Calculated properties

r2SCAN+rVV10 predicts that a Si dangling bond (backed by two Si and one O) near the interface of Al2O3 on Si(001) (0.6 Å into the Si from interface 2, the lower (001) face of Si against Al2O3, total charge 0, reaction: Si• + HCl → Si-Cl + H) (remark: one path at one site in one model; the released atom ends up bonded, not free; an end point may not be fully relaxed; more than one step, with one saddle converged; the path dips below its end; not checked against measurements) has a backward barrier of 1.35 eV. ωB97M-V//r2SCAN+rVV10 gives the reaction O-H* + SiH(NMe2)3 → O-SiH(NMe2)2* + HNMe2 (first ligand exchange) on amorphous SiO2 with an areal OH density of 4.1 groups/nm² (lateral cell area of 1.45 nm²) (remark: r2SCAN+rVV10 missed its lab check on barriers; a higher saddle may lie on the way; a lower path may exist; one patch of a glass that a learned potential made; the saddle covers only a later part of the step; the saddle covers only part of the step) a reverse reaction barrier relative to the adsorbed product state of 0.61 eV. DFT (r2SCAN) gives an N dangling bond (backed by two Si) near the interface of Si3N4 on Si(001) (3.0 Å into the amorphous Si3N4 from interface 1, total charge 0, reaction: N-H + H′2 → N-H′ + HH′) (remark: one path at one site in one model; the products have a lower arrangement; not checked against measurements) a backward barrier of 1.61 eV and a reaction energy, ΔE of 0.40 eV. RPBE//r2SCAN+rVV10 gives the etch step (*Si)SiI3 + I2(g) → *SiI + SiI4(g) (I2 breaking the last Si-Si back bond; once the site has reacted with 2 HI) on slab of Si(111) whose top-layer atoms are each capped with one H (1.15 nm² slab model) (remark: r2SCAN+rVV10 missed its lab check on barriers; a higher saddle may lie on the way; a lower path may exist; may include the relief of strain in an etched pit; other bonds change too; the etchant has already bound at the start; the saddle covers only part of the step; the saddle may be that of another motion) an activation energy of the reverse reaction starting from the adsorbed products of 3.07 eV. HSE06-D3(BJ)//r2SCAN+rVV10 with a CCSD(T) cluster correction gives the etch step (*Si)3CH + NF2(g) → (*Si)3C• + NHF2(g) (NF2• taking H) on (000-1) face of 4H-SiC with one hydrogen atom bonded to every surface carbon atom (0.98 nm² slab model) (remark: this method missed its lab check on barriers; on the hexagonally stacked one of this polytype's two terraces; semilocal DFT tends to lower or remove radicals' barriers; the product is barely a minimum) an activation energy of the reverse reaction starting from the adsorbed products of 0.15 eV. hybrid DFT (HSE06) predicts that a Si dangling bond (backed by two Si and one Ge, a centre of the Pb family) near the interface of SiO2 on Si0.75Ge0.25(001) pseudomorphic to Si (0.9 Å into the Si0.75Ge0.25 from interface 1, total charge 0, reaction: Si-F + H2O → Si-OH + HF) (remark: one path at one site in one model; not checked against measurements) has a backward barrier of 0.96 eV. RPBE//r2SCAN+rVV10 predicts that the etch step *TiF2 + HF(g) → *TiF2-F + H (on 1 F) (HF splitting its H-F bond; once the site has reacted with 2 HF) on bare anatase TiO2(001) (1.28 nm² cell) (remark: not checked against measurements; a barrierless path may exist; a higher saddle may lie on the way; a lower path may exist; other bonds change too; the product isn't quite the equation's; the saddle may be that of another motion; the surface is metastable, as it has a lower form) has a barrier height for the reverse reaction of 0.80 eV. r2SCAN+rVV10 gives V_O defect in the interface region of a-La2O3 on a-SiO2 (1.2 Å into the amorphous SiO2 from interface 1, total charge 0, reaction: Si-Si + a free H atom → Si• + H-Si, or a bridge of H) (remark: one path at one site in one model; may include a change elsewhere in the stack; not checked against measurements) a backward barrier of 1.25 eV.